crystal	symmetry	functional	ε2 at 3 eV excluding the intraband (Drude) term	ε2 at 5 eV excluding the intraband (Drude) term
ThCu2	P6/mmm	DFT-r2SCAN	9.9	7.5